crystal; symmetry; system; method; cell parameter a [Å]; b lattice parameter [Å]; unit cell dimension c [Å]
Zn2SeTe; Cm; under -1.5% of biaxial strain in the (11-20) plane; GGA-PBEsol; 7.040; 4.201; 6.682